With DD-PBE0 on HSE06 geometries, we obtain for Na on a lattice site in cubic C (Fd-3m, #227) (charge -1, spin 1, about C2v symmetry, nucleus: Na with 12 C at 1.87 to 2.57 Å, part of the defect, 1.87 Å from the atom with the most spin) (remark: the isotropic part lacks core polarization) a ²³Na Fermi contact term of -20.8 MHz and a ²³Na axial hyperfine parameter b (with A∥ = a + 2b) of -17.7 MHz.